{"compound": "trigonal Sr3Sc2IrO9", "space_group": "P-3m1, trigonal", "method": "r2SCAN shifted to the HSE06 gap", "ordinary refractive index at 589 nm": 4.32, "refractive index n in the crystallographic c direction at λ = 589 nm": 3.26}
{"compound": "monoclinic bismuth diselenide", "space_group": "C2/m, monoclinic", "method": "r2SCAN+rVV10 shifted to the HSE06 gap", "refractive index for 589 nm light polarised parallel to the b-axis": 4.45, "589 nm index of refraction with vibration direction nearly normal to (001)": 4.22, "index of refraction at 589 nm along a principal axis tilted 4° from a": 5.61}
{"compound": "Ca7RhN6", "space_group": "Ibam", "method": "r2SCAN shifted to the HSE06 gap", "na(589 nm)": 2.13, "refractive index for 589 nm light polarised parallel to the b-axis": 2.83, "refractive index n in the crystallographic c direction at λ = 589 nm": 2.78}
{"compound": "orthorhombic Ge4Se3S", "space_group": "Pmn21, orthorhombic", "method": "r2SCAN shifted to the HSE06 gap", "na(589 nm)": 7.00, "refractive index for 589 nm light polarised parallel to the b-axis": 5.16, "refractive index n in the crystallographic c direction at λ = 589 nm": 5.31}
{"compound": "monoclinic LiMoO2(AsO4)", "space_group": "P21, monoclinic", "method": "r2SCAN shifted to the HSE06 gap", "refractive index (589 nm, 22° from c)": 1.94, "refractive index for 589 nm light polarised parallel to the b-axis": 2.01, "index of refraction at 589 nm along a principal axis tilted 18° from a": 2.05}
{"compound": "TlNiVBr6", "space_group": "C2", "method": "r2SCAN+U+rVV10 shifted to the HSE06 gap", "index of refraction at 589 nm along a principal axis tilted 38° from a": 2.20, "refractive index for 589 nm light polarised parallel to the b-axis": 2.25, "refractive index (589 nm, 39° from c)": 2.34}
{"compound": "trigonal RbLiHfF6", "space_group": "P-31c, trigonal", "method": "r2SCAN shifted to the HSE06 gap", "ordinary refractive index at 589 nm": 1.42, "refractive index n in the crystallographic c direction at λ = 589 nm": 1.41}
{"compound": "orthorhombic NaPdUS3", "space_group": "Cmcm, orthorhombic", "method": "r2SCAN shifted to the HSE06 gap", "na(589 nm)": 2.47, "refractive index for 589 nm light polarised parallel to the b-axis": 2.49, "refractive index n in the crystallographic c direction at λ = 589 nm": 3.22}